amorphous In-Ga-Zn-O (In:Ga:Zn = 2:1:2), O atom (bonded to 1 Ga and 2 Zn at 1.91 to 1.97 Å), defect-free, quenched sample 6 | HSE06 on r²SCAN geometries (remark: such values missed their lab check; a learned potential made the glass) | oxygen-17 quadrupolar coupling C_Q -1.95 MHz
amorphous In-Ga-Zn-O (In:Ga:Zn = 1:2:1), O atom (bonded to 2 In, 1 Ga and 1 Zn; 3.59 Å from the defect) at interstitial H (charge +1; as a hydroxyl; nearest metals Zn at 2.4 Å, Ga at 2.5 Å, In at 2.7 Å, Zn at 2.8 Å and Zn at 2.9 Å) | r²SCAN (remark: such values missed their lab check; a learned potential made the glass) | oxygen-17 quadrupolar coupling C_Q -3.51 MHz | ηQ 0.43
amorphous Ga-Zn oxide (Ga:Zn = 2:1), O atom (bonded to 2 Ga and 2 Zn at 1.85 to 2.23 Å), defect-free, quenched sample 3 | r²SCAN (remark: such values missed their lab check; a learned potential made the glass) | oxygen-17 quadrupolar coupling C_Q -3.97 MHz | ηQ 0.40
amorphous In-Ga oxide (In:Ga = 1:5), O atom (bonded to 2 In and 2 Ga; 3.28 Å from the defect) at an O vacancy (charge 0; the missing O was bonded to 3 Ga; nearest metals Ga at 1.4 Å, Ga at 1.8 Å, Ga at 2.2 Å, Ga at 3.4 Å and Ga at 3.4 Å) | LAK on r²SCAN geometries (remark: such values missed their lab check; a learned potential made the glass) | oxygen-17 quadrupolar coupling C_Q -2.07 MHz
amorphous In-Ga-O with In:Ga = 2:1, O atom (bonded to 1 In and 2 Ga; 3.77 Å from the defect) at interstitial H (charge -1; as H on metal; nearest metals In at 1.8 Å, In at 2.0 Å, Ga at 2.7 Å, In at 3.5 Å and In at 3.6 Å) | HSE06 on r²SCAN geometries (remark: such values missed their lab check; a learned potential made the glass; usually not the lowest form at this charge; includes a lasting rearrangement of the glass) | oxygen-17 quadrupolar coupling C_Q 5.62 MHz
amorphous In-Ga-Zn-O (In:Ga:Zn = 2:1:1), O atom (bonded to 3 In and 1 Zn; 3.90 Å from the defect) at an O vacancy (charge 0; the missing O was bonded to 2 In, 1 Ga and 1 Zn; nearest metals Ga at 2.2 Å, Zn at 2.2 Å, In at 2.3 Å, In at 2.6 Å and In at 3.0 Å) | HSE06 on r²SCAN geometries (remark: such values missed their lab check; a learned potential made the glass; includes a lasting rearrangement of the glass) | oxygen-17 quadrupolar coupling C_Q 2.14 MHz
amorphous In-Ga-Zn-O (In:Ga:Zn = 3:2:1), O atom (bonded to 3 In and 1 Zn; 3.18 Å from the defect) at an O vacancy holding two H (charge 0; as two H on metals; the missing O was bonded to 1 In, 1 Ga and 1 Zn; nearest metals Ga at 1.8 Å, Zn at 1.9 Å, In at 2.2 Å, Ga at 3.2 Å and Ga at 3.5 Å) | r²SCAN (remark: such values missed their lab check; a learned potential made the glass) | oxygen-17 quadrupolar coupling C_Q 2.21 MHz | ηQ 0.86
amorphous Ga-Zn-O with Ga:Zn = 5:1, O atom (bonded to 3 Ga; 3.81 Å from the defect) at an O vacancy (charge +2; the missing O was bonded to 3 Ga; nearest metals Ga at 2.3 Å, Ga at 2.3 Å, Ga at 2.9 Å, Ga at 3.0 Å and Zn at 3.3 Å) | LAK on r²SCAN geometries (remark: such values missed their lab check; a learned potential made the glass; includes a lasting rearrangement of the glass) | oxygen-17 quadrupolar coupling C_Q 6.41 MHz
amorphous In-Zn-O with In:Zn = 2:1, O atom (bonded to 3 In and 1 Zn; to 2 In and 1 Zn without the defect; 3.60 Å from the defect) at interstitial H (charge -1; as a hydroxyl; nearest metals Zn at 2.3 Å, In at 2.5 Å, In at 2.7 Å, In at 2.8 Å and In at 2.9 Å) | LAK on r²SCAN geometries (remark: such values missed their lab check; a learned potential made the glass; it may ionize in a larger cell; metals trap two of the electrons, and in HSE06 such forms are almost never as stable as charge +1) | oxygen-17 quadrupolar coupling C_Q -2.90 MHz
amorphous In-Zn-O with In:Zn = 1:1, O atom (bonded to 3 In and 1 Zn at 1.99 to 2.29 Å), defect-free, quenched sample 5 | r²SCAN (remark: such values missed their lab check; a learned potential made the glass) | oxygen-17 quadrupolar coupling C_Q 2.86 MHz | ηQ 0.64
amorphous In-Ga-Zn oxide (In:Ga:Zn = 4:2:3), O atom (bonded to 2 In, 1 Ga and 1 Zn; 3.25 Å from the defect) at an O vacancy with one H 3.7 Å away (charge -1; as H on metal; the missing O was bonded to 1 In, 1 Ga and 2 Zn; the metals nearest to the vacant site are Zn at 1.6 Å, In at 2.0 Å, In at 2.2 Å, Zn at 2.3 Å and Ga at 3.0 Å) | LAK on r²SCAN geometries (remark: such values missed their lab check; a learned potential made the glass; it may ionize in a larger cell; metals trap two of the electrons, and in HSE06 such forms are almost never as stable as charge +1) | oxygen-17 quadrupolar coupling C_Q -2.65 MHz
amorphous In-Ga-Zn-O (In:Ga:Zn = 1:4:1), O atom (bonded to 2 In, 1 Ga and 1 Zn; 3.03 Å from the defect) at an O vacancy (charge 0; the missing O was bonded to 3 Ga; nearest metals Ga at 1.2 Å, Ga at 1.7 Å, Ga at 3.0 Å, Zn at 3.1 Å and Ga at 3.5 Å) | LAK on r²SCAN geometries (remark: such values missed their lab check; a learned potential made the glass) | oxygen-17 quadrupolar coupling C_Q 2.42 MHz